HSE06 on r²SCAN+rVV10 geometries run on polar orthorhombic (Pca21) Hf0.5Zr0.5O2 with In on 6.25% of the cation sites and Ta on 6.25% of the cation sites, stress-free, one quasi-random Hf14Zr14In2Ta2O64 cell, uniform polarization reversal through the tetragonal structure (remark: not checked against measurements) finished: energy barrier for polarization reversal = 56.3 meV per formula unit